CuLiSbO4 [Imma] was studied in r²SCAN, where its electron effective mass m_n* (density of states) equals 6.7 m0, its conduction band effective density of states N_c at 300 K equals 4.3e+20 cm^-3, its energy distance to the next-lowest conduction band with the same spin orientation equals 0.00 eV, its E_CBM(opposite spin) − E_CBM equals 0.40 eV, its hole effective mass equals 3.5 m0 and its hole density-of-states effective mass equals 3.9 m0.

Sr2ZnSi2O7 [P-421m] was studied in r²SCAN, where its electron effective mass m_n* (density of states) equals 0.45 m0, its conduction band effective density of states N_c at 300 K equals 7.6e+18 cm^-3, its CB1–CB2 separation equals 1.86 eV, its hole effective mass equals 2.8 m0, its hole density-of-states effective mass equals 2.8 m0 and its hole effective density of states (Nv) at 300 K equals 1.2e+20 cm^-3.

MgBr2 [P-3m1] was studied in r²SCAN+rVV10, where its electron effective mass m_n* (density of states) equals 0.30 m0, its conduction band effective density of states N_c at 300 K equals 4e+18 cm^-3, its CB1–CB2 separation equals 1.38 eV, its hole effective mass equals 1.3 m0, its hole density-of-states effective mass equals 2.2 m0 and its hole effective density of states (Nv) at 300 K equals 8.4e+19 cm^-3.

CH6ClNO [Pbcm] was studied in r²SCAN+rVV10, where its electron effective mass m_n* (density of states) equals 0.75 m0, its conduction band effective density of states N_c at 300 K equals 1.6e+19 cm^-3, its CB1–CB2 separation equals 0.46 eV, its hole effective mass equals 1.5 m0, its hole density-of-states effective mass equals 2.5 m0 and its hole effective density of states (Nv) at 300 K equals 9.8e+19 cm^-3.

Within r²SCAN+U, CeBa2RbBr8 [P2/m] is found to have an electron effective mass m_n* (density of states) of 20 m0, a conduction band effective density of states N_c at 300 K of 2.3e+21 cm^-3, an energy distance to the next-lowest conduction band with the same spin orientation of 0.00 eV, an E_CBM(opposite spin) − E_CBM of 0.87 eV, a hole density-of-states effective mass of 18 m0 and a hole effective density of states (Nv) at 300 K of 1.8e+21 cm^-3.

Within r²SCAN+rVV10, C24H24Cl6Cu2N4O8 [P-1] is found to have an electron effective mass m_n* (density of states) of 14 m0, a conduction band effective density of states N_c at 300 K of 1.3e+21 cm^-3, an energy distance to the next-lowest conduction band with the same spin orientation of 0.54 eV, a hole density-of-states effective mass of 19 m0, a hole effective density of states (Nv) at 300 K of 2.1e+21 cm^-3 and a valence-band separation E_v1 − E_v2 within the VBM spin channel of 0.47 eV.

Na3PuSb2Se6 [C2/m] was studied in r²SCAN+rVV10, where its electron effective mass m_n* (density of states) equals 14 m0, its conduction band effective density of states N_c at 300 K equals 1.4e+21 cm^-3, its energy distance to the next-lowest conduction band with the same spin orientation equals 0.00 eV, its hole density-of-states effective mass equals 24 m0, its hole effective density of states (Nv) at 300 K equals 2.9e+21 cm^-3 and its valence-band separation E_v1 − E_v2 within the VBM spin channel equals 0.04 eV.

BeNaKF4 [P2_1/m] was studied in r²SCAN, where its electron effective mass m_n* (density of states) equals 0.58 m0, its conduction band effective density of states N_c at 300 K equals 1.1e+19 cm^-3, its CB1–CB2 separation equals 2.86 eV, its hole effective mass equals 5.7 m0, its hole density-of-states effective mass equals 10 m0 and its hole effective density of states (Nv) at 300 K equals 8.2e+20 cm^-3.

Ba3O6As [Cmc2_1] was studied in r²SCAN, where its electron effective mass m_n* (density of states) equals 2.8 m0, its conduction band effective density of states N_c at 300 K equals 1.2e+20 cm^-3, its energy distance to the next-lowest conduction band with the same spin orientation equals 0.06 eV, its E_CBM(opposite spin) − E_CBM equals 3.11 eV, its hole effective mass equals 4.8 m0 and its hole density-of-states effective mass equals 5.7 m0.

Within r²SCAN, praseodymium oxysulfide [P-3m1] is found to have an electron effective mass m_n* (density of states) of 1.1 m0, a conduction band effective density of states N_c at 300 K of 2.7e+19 cm^-3, a CB1–CB2 separation of 2.14 eV, a hole effective mass of 1.4 m0, a hole density-of-states effective mass of 2.8 m0 and a hole effective density of states (Nv) at 300 K of 1.2e+20 cm^-3.

Within r²SCAN, Nb6TiCs2O18 [P-3m1] is found to have an electron effective mass m_n* (density of states) of 3.0 m0, a conduction band effective density of states N_c at 300 K of 1.3e+20 cm^-3, a CB1–CB2 separation of 0.03 eV, a hole effective mass of 5.7 m0, a hole density-of-states effective mass of 9.1 m0 and a hole effective density of states (Nv) at 300 K of 6.9e+20 cm^-3.

BaGaB4O8(OH)·H2O [C2/c] was studied in r²SCAN, where its electron effective mass m_n* (density of states) equals 0.56 m0, its conduction band effective density of states N_c at 300 K equals 1.1e+19 cm^-3, its CB1–CB2 separation equals 0.27 eV, its hole effective mass equals 22 m0, its hole density-of-states effective mass equals 16 m0 and its hole effective density of states (Nv) at 300 K equals 1.6e+21 cm^-3.

CsAsF4 [P21] was studied in r²SCAN, where its electron effective mass m_n* (density of states) equals 4.4 m0, its conduction band effective density of states N_c at 300 K equals 2.3e+20 cm^-3, its CB1–CB2 separation equals 0.05 eV, its hole effective mass equals 14 m0, its hole density-of-states effective mass equals 22 m0 and its hole effective density of states (Nv) at 300 K equals 2.5e+21 cm^-3.

SrGaSbO [P63mc] was studied in r²SCAN, where its electron effective mass m_n* (density of states) equals 1.3 m0, its conduction band effective density of states N_c at 300 K equals 3.9e+19 cm^-3, its CB1–CB2 separation equals 0.00 eV, its hole effective mass equals 0.45 m0, its hole density-of-states effective mass equals 1.1 m0 and its hole effective density of states (Nv) at 300 K equals 2.9e+19 cm^-3.

IrAcLiO5 [C2/c] was studied in r²SCAN, where its electron effective mass m_n* (density of states) equals 2.8 m0, its conduction band effective density of states N_c at 300 K equals 1.1e+20 cm^-3, its energy distance to the next-lowest conduction band with the same spin orientation equals 0.00 eV, its hole effective mass equals 2.5 m0, its hole density-of-states effective mass equals 2.5 m0 and its hole effective density of states (Nv) at 300 K equals 1e+20 cm^-3.

Within r²SCAN+U, Ni5Na2O10 [P-1] is found to have an electron effective mass m_n* (density of states) of 8.3 m0, a conduction band effective density of states N_c at 300 K of 6e+20 cm^-3, an energy distance to the next-lowest conduction band with the same spin orientation of 0.00 eV, a hole effective mass of 15 m0, a hole density-of-states effective mass of 14 m0 and a hole effective density of states (Nv) at 300 K of 1.3e+21 cm^-3.

Within r²SCAN, K2ThNpO6 [Fm-3m] is found to have an electron effective mass m_n* (density of states) of 23 m0, a conduction band effective density of states N_c at 300 K of 2.8e+21 cm^-3, an energy distance to the next-lowest conduction band with the same spin orientation of 0.00 eV, a hole density-of-states effective mass of 37 m0, a hole effective density of states (Nv) at 300 K of 5.6e+21 cm^-3 and a valence-band separation E_v1 − E_v2 within the VBM spin channel of 0.47 eV.

Within r²SCAN, calcium zirconate [P4mm] is found to have an electron effective mass m_n* (density of states) of 0.98 m0, a conduction band effective density of states N_c at 300 K of 2.4e+19 cm^-3, a CB1–CB2 separation of 0.23 eV, a hole effective mass of 1.7 m0, a hole density-of-states effective mass of 4.9 m0 and a hole effective density of states (Nv) at 300 K of 2.7e+20 cm^-3.

RbFe(SeO4)2 [P321] was studied in r²SCAN+U, where its electron effective mass m_n* (density of states) equals 22 m0, its conduction band effective density of states N_c at 300 K equals 2.7e+21 cm^-3, its energy distance to the next-lowest conduction band with the same spin orientation equals 0.00 eV, its E_CBM(opposite spin) − E_CBM equals 1.69 eV, its hole effective mass equals 4.3 m0 and its hole density-of-states effective mass equals 4.6 m0.

Within r²SCAN, Sc2YK3S6 [C2/m] is found to have an electron effective mass m_n* (density of states) of 1.7 m0, a conduction band effective density of states N_c at 300 K of 5.6e+19 cm^-3, a CB1–CB2 separation of 0.24 eV, a hole effective mass of 0.82 m0, a hole density-of-states effective mass of 1.6 m0 and a hole effective density of states (Nv) at 300 K of 5.2e+19 cm^-3.

Within r²SCAN, BaNp(PO4)2 [C2/c] is found to have an electron effective mass m_n* (density of states) of 27 m0, a conduction band effective density of states N_c at 300 K of 3.5e+21 cm^-3, an energy distance to the next-lowest conduction band with the same spin orientation of 0.28 eV, a hole effective mass of 35 m0, a hole density-of-states effective mass of 20 m0 and a hole effective density of states (Nv) at 300 K of 2.2e+21 cm^-3.

Within r²SCAN+rVV10, Y2GeCl2 [P-3m1] is found to have an electron effective mass m_n* (density of states) of 1.1 m0, a conduction band effective density of states N_c at 300 K of 2.8e+19 cm^-3, a CB1–CB2 separation of 2.31 eV, a hole effective mass of 1.0 m0, a hole density-of-states effective mass of 2.4 m0 and a hole effective density of states (Nv) at 300 K of 9.6e+19 cm^-3.

VYN2 [P6_3/mmc] was studied in r²SCAN, where its electron effective mass m_n* (density of states) equals 3.0 m0, its conduction band effective density of states N_c at 300 K equals 1.3e+20 cm^-3, its energy distance to the next-lowest conduction band with the same spin orientation equals 0.00 eV, its hole effective mass equals 0.65 m0, its hole density-of-states effective mass equals 0.88 m0 and its hole effective density of states (Nv) at 300 K equals 2.1e+19 cm^-3.

Ba6N3H2Cl [P-3m1] was studied in r²SCAN+rVV10, where its electron effective mass m_n* (density of states) equals 1.7 m0, its conduction band effective density of states N_c at 300 K equals 5.5e+19 cm^-3, its CB1–CB2 separation equals 0.05 eV, its hole effective mass equals 2.4 m0, its hole density-of-states effective mass equals 5.8 m0 and its hole effective density of states (Nv) at 300 K equals 3.5e+20 cm^-3.